Formula, Case, Method, Remark, Fermi level position above the Si0.25Ge0.75 VBM where the stable charge state changes between 0 and -2 [eV]
Ge dangling bond (backed by two Ge and one Si) with added OH near the interface of SiO2 on relaxed Si0.25Ge0.75(001), 0.5 Å from interface 2 on the Si0.25Ge0.75 side, HSE06, one site in one model; one charge is only metastable; a lower structure may be missing; the passivant doesn't stay bonded at the defect; the defect moves or rebonds away from this site; its rebonding leaves an atom further out short of a bond; this method missed its lab check, 1.06